First-principles data

Within HSE06 (relaxed in HSE06) + transition-state theory with r2SCAN prefactors, H_i in a-In-Ga-Zn-O (In:Ga:Zn = 2:3:1) (independent structural model 4 with 174 atoms) (remark: a learned potential made the glass; the activation energy is too high, to judge by measurements) is found to have a log D (base 10, D in cm²/s) for the +1 charge state at 100 °C of -18.9, a log D (base 10, D in cm²/s) for the +1 charge state at 200 °C of -15.4, a log D (base 10, D in cm²/s) for the +1 charge state at 300 °C of -13.1 and a log D (base 10, D in cm²/s) for the +1 charge state at 400 °C of -11.5.

Within DD-PBE0 + transition-state theory with r2SCAN prefactors, oxygen vacancy in amorphous In–Ga–Zn–O (In:Ga:Zn = 1:3:6) (independent structural model 8 with 154 atoms) (remark: a learned potential made the glass; not checked against measurements) is found to have a log10 of the effective defect diffusivity in cm²/s at 100 °C, Fermi level at the conduction band minimum, including trapping at charge 0 of -28.8, a log10 of the effective defect diffusivity in cm²/s at 200 °C, Fermi level at the conduction band minimum, including trapping at charge 0 of -22.9, a log10 of the effective defect diffusivity in cm²/s at 300 °C, Fermi level at the conduction band minimum, including trapping at charge 0 of -19.1 and a log10 of the effective defect diffusivity in cm²/s at 400 °C, Fermi level at the conduction band minimum, including trapping at charge 0 of -16.4.

H interstitial in amorphous In-Ga-O (In:Ga = 1:5) (independent structural model 8 with 180 atoms) was studied in DD-PBE0 + transition-state theory with r2SCAN prefactors (remark: a learned potential made the glass; the activation energy is too high, to judge by measurements), where its log10 of the effective defect diffusivity in cm²/s at 100 °C, Fermi level at the conduction band minimum, including trapping at charge -1 equals -27.8, its log10 of the effective defect diffusivity in cm²/s at 200 °C, Fermi level at the conduction band minimum, including trapping at charge -1 equals -22.0, its log10 of the effective defect diffusivity in cm²/s at 300 °C, Fermi level at the conduction band minimum, including trapping at charge -1 equals -18.2 and its log10 of the effective defect diffusivity in cm²/s at 400 °C, Fermi level at the conduction band minimum, including trapping at charge -1 equals -15.5.

an O vacancy in amorphous Ga-Zn oxide (Ga:Zn = 1:5) (150-atom sample no. 5) was studied in DD-PBE0 + transition-state theory with r2SCAN prefactors (remark: a learned potential made the glass; not checked against measurements), where its log10 of the effective defect diffusivity in cm²/s at 100 °C, Fermi level at the conduction band minimum, including trapping at charge 0 equals -36.4, its log10 of the effective defect diffusivity in cm²/s at 200 °C, Fermi level at the conduction band minimum, including trapping at charge 0 equals -28.8, its log10 of the effective defect diffusivity in cm²/s at 300 °C, Fermi level at the conduction band minimum, including trapping at charge 0 equals -23.8 and its log10 of the effective defect diffusivity in cm²/s at 400 °C, Fermi level at the conduction band minimum, including trapping at charge 0 equals -20.3.

oxygen vacancy in amorphous In–Ga–Zn–O (In:Ga:Zn = 3:1:1) (independent structural model 7 with 168 atoms) was studied in r2SCAN + transition-state theory (remark: a learned potential made the glass; not checked against measurements; corrected for the glass's own relaxation), where its log D (base 10, D in cm²/s) for the +2 charge state at 100 °C equals -12.7, its log D (base 10, D in cm²/s) for the +2 charge state at 200 °C equals -10.4, its log D (base 10, D in cm²/s) for the +2 charge state at 300 °C equals -8.9 and its log D (base 10, D in cm²/s) for the +2 charge state at 400 °C equals -7.9.

Within DD-PBE0 + transition-state theory with r2SCAN prefactors, low-density a-InGaZnO4 containing one V_O, ρ = 4.75 g cm⁻³ (independent structural model 8 with 168 atoms) (remark: a learned potential made the glass; not checked against measurements; corrected for the glass's own relaxation; a lower path may be missing) is found to have a log D (base 10, D in cm²/s) for the +2 charge state at 100 °C of -23.7, a log D (base 10, D in cm²/s) for the +2 charge state at 200 °C of -19.1, a log D (base 10, D in cm²/s) for the +2 charge state at 300 °C of -16.2 and a log D (base 10, D in cm²/s) for the +2 charge state at 400 °C of -14.1.

H_i in a-In-Ga-Zn-O (In:Ga:Zn = 5:1:6) (independent structural model 3 with 162 atoms) was studied in HISS + transition-state theory with r2SCAN prefactors (remark: a learned potential made the glass; the activation energy is too high, to judge by measurements; the highest saddle's energy is only estimated), where its log D (base 10, D in cm²/s) for the +1 charge state at 100 °C equals -17.9, its log D (base 10, D in cm²/s) for the +1 charge state at 200 °C equals -14.4, its log D (base 10, D in cm²/s) for the +1 charge state at 300 °C equals -12.2 and its log D (base 10, D in cm²/s) for the +1 charge state at 400 °C equals -10.6.

Within HISS + transition-state theory with r2SCAN prefactors, H interstitial in amorphous Ga2O3 (independent structural model 1 with 180 atoms) (remark: a learned potential made the glass; the activation energy is too high, to judge by measurements) is found to have a log10 of the effective defect diffusivity in cm²/s at 100 °C, Fermi level at the conduction band minimum, including trapping at charge -1 of -27.8, a log10 of the effective defect diffusivity in cm²/s at 200 °C, Fermi level at the conduction band minimum, including trapping at charge -1 of -22.1, a log10 of the effective defect diffusivity in cm²/s at 300 °C, Fermi level at the conduction band minimum, including trapping at charge -1 of -18.4 and a log10 of the effective defect diffusivity in cm²/s at 400 °C, Fermi level at the conduction band minimum, including trapping at charge -1 of -15.7.